First-principles data

Compound; Space group; Case; Functional; Bond distance r_Zn–O (bond with the largest elongation, ε_tensile = 12.5%) [Å]; Bond distance r_Zn–O (bond with the largest elongation, ε_tensile = 15%) [Å]; Bond distance r_Zn–O (bond with the largest elongation, ε_tensile = 17.5%) [Å]; Bond distance r_Zn–O (bond with the largest elongation, ε_tensile = 18.8%) [Å]; Bond distance r_Zn–O (bond with the largest elongation, ε_tensile = 20%) [Å]; Bond distance r_Zn–O (bond with the largest elongation, ε_tensile = 21.2%) [Å]
ZnO; P63mc; wurtzite structure, under a constant hydrostatic pressure of 4 GPa, in tension along [0001], other stresses relaxed, stress and strain counted from the hydrostatic state; DFT (r2SCAN); 2.028; 2.064; 2.111; 2.156; 2.204; 2.277